Calculated properties

| formula | space group | case | method | remark | result | experiment |
|---|---|---|---|---|---|---|
| trigonal Ga1 O2 Y1 | P3m1 | - | PET-MAD, harmonic, on a structure that the potential relaxed and DFT didn't | - | lowest optical phonon at Γ (negative if imaginary) by a learned potential 11 cm⁻¹; highest phonon at Γ without the LO shift by a learned potential 752 cm⁻¹; lowest phonon among the waves that double the cell (negative if imaginary) by a learned potential -76 cm⁻¹; most imaginary phonon (negative, or 0 if there is none) by a learned potential -76 cm⁻¹; top of the phonon spectrum by a learned potential 752 cm⁻¹ | - |
| orthorhombic B3 Co1 Sc1 W2 | Cmcm | - | DFT-r2SCAN | - | bulk modulus 271 GPa | - |
| Pd13S2 | P-1 | (103) surface | DFT-r2SCAN | - | surface energy 1.20 J/m2 | - |
| orthorhombic N4 Sc3 Ti1 | Cmmm | - | DFT-r2SCAN | - | density 4.59 g/cm³; energy above competing phases 3 meV/atom; cohesive energy 6.61 eV/atom; states at Fermi level 0.18 per eV per atom | - |
| antiperovskite Sc3PbB | - | - | DFT-r2SCAN | - | density 5.75 g/cm³; cohesive energy 4.85 eV/atom; states at Fermi level 0.223 per eV per atom | - |
| orthorhombic As3 Nb4 | Cmcm | - | DFT-r2SCAN | - | formation energy -0.70 eV/atom | - |
| MoH2F8 | C2 | - | DFT-HSE06 | - | calculated least direct gap 5.50 eV | - |
| CuF2 | P4122 | - | r²SCAN+rVV10 | - | magnetic moment 0.00 μB/atom | - |
| β-Ga2Se3 | Cc | - | r²SCANh | - | calculated least direct gap 2.21 eV; calculated band gap with spin-orbit coupling 2.16 eV; density 4.98 g/cm³; energy above competing phases -22 meV/atom | band gap = 1.98 eV (β, 300 K, electrical), band gap = 2.04 eV (β, 77 K, indirect, electroabsorption) |
| WAs2 | C2/m | - | r²SCAN+rVV10 | - | density 10.96 g/cm³; cohesive energy 4.93 eV/atom; states at Fermi level 0.337 per eV per atom | - |
| cubic Ge7 Ir3 | Im-3m | - | DFT-r2SCAN | - | formation energy -0.23 eV/atom | - |
| triclinic Cu2 O6 Se1 Si1 | P-1 | - | r²SCAN+rVV10 | - | calculated least direct gap 1.23 eV | - |
| cubic Al24 Mn1 Ti7 | Pm-3m | - | PBEsol+DMFT at 600 K with a fixed double counting | - | magnetic ions' share of the states at the poorer edge of the gap by DMFT, taken as 0 if there is no gap or a wide band sets it 0.00 % | - |
| Ni3Se4 | Fd-3m | (211) surface | DFT-r2SCAN | - | work function 5.32 eV | - |
| monoclinic Fe5 I8 Te2 | Cm | - | r²SCAN+U+rVV10 | - | volume 33.2 Å³/atom | - |
| monoclinic Bi1 Co2 Ir1 | C2/m | - | r²SCAN+rVV10 | - | density 12.35 g/cm³; energy above competing phases 84 meV/atom; cohesive energy 4.97 eV/atom; states at Fermi level 0.71 per eV per atom | - |
| tetragonal Bi1 Mn1 O4 | I41/amd | - | DFT-r2SCAN | - | magnetic moment 0.00 μB/atom | - |
| SiN2O7 | P-1 | - | r²SCAN+rVV10 | - | volume 13.0 Å³/atom | - |
| tetragonal B4 Co4 La1 Y1 | P4/mmm | - | DFT-r2SCAN | - | volume 12.5 Å³/atom | - |
| tetragonal Ga1 Mn4 Ni3 | P4/mmm | - | DFT-r2SCAN | - | bulk modulus 137 GPa | - |
| orthorhombic Hf1 La2 O5(001) surface | Cmc21 | - | DFT-r2SCAN | perhaps lowered by a distortion | surface energy 0.98 J/m2 | - |
| tetragonal molybdenum monoboride(110) surface | I41/amd | - | DFT-r2SCAN | - | work function 4.73 eV | - |
| K2Pb2O3 | I213 | - | DFT-HSE06 | - | calculated least direct gap 2.36 eV | - |
| RuNb2O7 | C2/m | - | r²SCAN+rVV10 | - | volume 13.3 Å³/atom | - |